Simulation summary

The (311) surface of Pd (Fm-3m) (8.2 Å film) was studied in DFT-PBEsol, where its average DOS within approximately ±0.2 eV of the Fermi level equals 2.105 states/eV per atom.
Within DFT-PBEsol, Pd₂Yb (Fd-3m) (remark: doubtful: two programs disagree under PBEsol) is found to have a V/N of 18.1 Å3/atom.
A Fe atom occupying a Co lattice site (Fe_Co) in Zn₃Co₂Hf₃ (P31m) (1 of 6 replaced) was studied in DFT-HSE06, where its average DOS within approximately ±0.4 eV of the Fermi level equals 0.449 states/eV per atom.
SnPb₂Mg₂S₅ (R3m) was studied in DFT-PBEsol, where its elastic stiffness constant C33 equals 107.8 GPa, its elastic stiffness constant C44 equals 45.62 GPa, its Poisson's ratio ν_H in the Hill approximation equals 0.282, its longitudinal sound velocity v_l (polycrystalline) equals 4.469 km s⁻¹, its transverse sound velocity v_t of the polycrystalline aggregate equals 2.462 km s⁻¹ and its Debye temperature from elastic constants equals 291.4 K.